Simulation summary

| crystal | space group | system | theory | remark | result |
|---|---|---|---|---|---|
| CuPtSb | #64 | - | DFT (PBEsol) | - | lowest zone-center optical phonon frequency (negative if imaginary) 60.67 cm-1 |
| HfTiAuN(0 0 1) | #63 | 4.3 Å film | r2SCAN meta-GGA | - | E_surf 1.73 J/m^2 |
| LaIrGe | - | (001)-oriented film, about 10 Å thick (on the ordered crystal's own axes), with Y for the outermost La | r2SCAN meta-GGA | - | workfunction 3.90 eV |
| Ca5Ge3O | #69 | Ga atom occupying a Ge lattice site (Ga_Ge) (site 3 of 3), 1 in 12 | DFT-LDA | - | density of states within about 0.4 eV of the Fermi energy 0.536 states/eV per atom |
| NiAgCu5(11-20) | #160 | 5.2 Å film | r2SCAN+rVV10 | - | density of states within about 0.2 eV of the Fermi energy 0.444 states/eV per atom; DOS spin polarization near EF -21.57 %; maximum spin magnetic moment on a single atom 0.749 μ_B |
| Ba2CuO3 | Immm | - | PBEsol+DMFT | - | largest long-lived d-shell local moment in the paramagnetic state 0.051 μ_B; largest instantaneous d-shell magnetic moment 0.688 μ_B |
| Rb2NiSb2(1 0 0) | #63 | 11.0 Å film | HISS+SOC | doubtful: the gap is so narrow that the bands may be crossed or inverted | computed smallest valence-to-conduction band gap at the same k-point 0.298 eV |
| MoPd2Au2(10-10) | #164 | 7.2 Å film | HSE12s | - | computed VBM–CBM gap 0.00 eV |